{"compound": "Gd3SbO7", "space_group": "No. 63", "method": "r2SCAN meta-GGA", "mean phonon frequency (Gd) [cm-1]": 132, "mean phonon frequency (Sb) [cm-1]": 247, "mean phonon frequency (O) [cm-1]": 417}
{"compound": "BaSr2Sb2 (barium strontium antimonide)", "space_group": "No. 164", "system": "p-type carriers", "method": "HSE06 + SOC", "Seebeck coefficient at 300 K (doping 1e+18 per cm³) [μV/K]": 488, "Seebeck coefficient at 300 K (doping 1e+19 per cm³) [μV/K]": 293, "Seebeck coefficient at 300 K (doping 1e+20 per cm³) [μV/K]": 125, "Seebeck coefficient at 300 K (doping 1e+21 per cm³) [μV/K]": 68}
{"compound": "MgPtTeO6", "space_group": "No. 163", "system": "at 300 K", "method": "r2SCAN meta-GGA", "cubic forces at classical thermal displacements percent of harmonic": 12, "four phonon percent of heat carrying phonons scattering": 4, "tunnelling percent of conductivity": 2}
{"compound": "BaGaAlO4 (barium gallium aluminum oxide)", "space_group": "No. 5", "system": "n-type carriers", "method": "r²SCAN + SOC", "Seebeck coefficient at 300 K (doping 1e+18 per cm³) [μV/K]": -384, "Seebeck coefficient at 300 K (doping 1e+19 per cm³) [μV/K]": -196, "Seebeck coefficient at 300 K (doping 1e+20 per cm³) [μV/K]": -60}